- m-hafnium(IV) oxide, Al incorporated on the Hf sublattice neighboring La incorporated on the Hf sublattice (AlHf–LaHf): HSE06 (remark: the host may rearrange around Al_Hf–La_Hf(+1); a lower state of Al_Hf–La_Hf(+1) may be missing; shallow levels aren't counted) most positive stable net charge 1 e